First-principles data

Q: What does DFT-r2SCAN give for a free-standing (10-10) nanofilm (thickness 1.19 nm) of Os in P63/mmc (10 atomic layers, both faces Os-terminated and cut 0.79 Å above the next layer) (remark: this method missed its lab check on elements' work functions; magnetic here, unlike the bulk, perhaps spuriously)?
A: The work function Φ is 5.10 eV.

Q: What does DFT-r2SCAN give for an O vacancy near the interface of monoclinic HfO2(001) on amorphous SiO2 (6.2 Å into the amorphous SiO2 from interface 2, at a site bonded to 2 Si, Fermi level at the VBM of monoclinic HfO2, against O2 molecules) (remark: one site in one model; not checked against measurements)?
A: The E^f (q = 0) is 5.70 eV.

Q: What does rev-vdW-DF2 give for the reaction 3 Rh(acac)3(g) + 4 SiH4(g) → Rh3Si4(s) + 9 CH3CCH(g) + 9 CH2CO(g) + 7/2 H2(g) + 9 H2O(g) (acac: acetylacetonate) (remark: this method missed its lab check, putting depositions too far uphill)?
A: The electronic contribution to the reaction energy is 22.47 eV, the Gibbs free energy change at 200 °C for gaseous reactants and products each at 1 bar is 2.14 eV, the Gibbs free energy change at 300 °C for gaseous reactants and products each at 1 bar is -1.75 eV and the Gibbs free energy change at 400 °C for gaseous reactants and products each at 1 bar is -5.61 eV.

Q: What does DFT-r2SCAN give for the metal with the most spin at an O vacancy holding one H (charge 0; with one electron trapped on metals) in amorphous 1:3:6 indium-gallium-zinc oxide (remark: not checked against measurements; a learned potential made the glass; the isotropic part lacks core polarization; such forms are almost never the stable ones; most sites may ionize in a larger cell)?
A: The isotropic ⁶⁷Zn hyperfine coupling (mean over 5 sites where that is Zn) is 364 MHz, the isotropic ⁶⁷Zn hyperfine coupling (lowest of 5 sites where that is Zn) is 263 MHz, the isotropic ⁶⁷Zn hyperfine coupling (highest of 5 sites where that is Zn) is 451 MHz and the scatter (1σ) of the isotropic ⁶⁷Zn hyperfine coupling (over 5 sites where that is Zn) is 75 MHz.

Q: What does DFT-HSE06 give for tetragonal (P42/nmc) ZrO2 with La on 6.25% of the cation sites and Ta on 6.25% of the cation sites (stress-free, one quasi-random Zr28La2Ta2O64 cell) (remark: not checked against measurements)?
A: The minimum pseudocubic lattice parameter is 5.112 angstrom, the pseudocubic lattice parameter bpc, with apc ≤ bpc ≤ cpc is 5.115 angstrom and the longest pseudocubic axis is 5.272 angstrom.

Task: estimate the detailed balance with unit sticking on optB88-vdW//rev-vdW-DF2 result for Si-terminated HfSi(210) (lattice constants b < c < a) with adsorbed CH3CH2CH3 (remark: the same calculation in rev-vdW-DF2 missed its lab check on binding energies).
Answer: log10(k_des/s⁻¹) at 200 °C 10.3, log10(k_des/s⁻¹) at 300 °C 11.1 and log10(k_des/s⁻¹) at 400 °C 11.7

Task: estimate the DFT-r2SCAN result for N_O in amorphous In-Ga oxide (In:Ga = 1:2) (charge +1, as N bonded to an O, with O bonded to Ga at 1.85 Å, and N bonded to Ga at 1.91 Å, In at 2.15 Å, In at 2.16 Å) (remark: a learned potential made the glass).
Answer: O–N bond distance 1.482 angstrom, highest harmonic vibrational frequency of the defect atoms (host fixed) 869 cm-1, Bader charge of that O -0.85 e and Bader charge of that N -0.88 e

Q: What does PBEsol + Landauer transport give for the (11-20) twin GB in TaN (WC prototype) (remark: the same calculation in r2SCAN missed its lab check on pure metals' clean boundaries; sensitive to the cell, as the crystal has few channels)?
A: The area-normalized resistance is 111 fΩ m², the mean electron reflectivity is 83.4 % and the areal Landauer conductance is 0.007543 ×10¹⁵ S/m².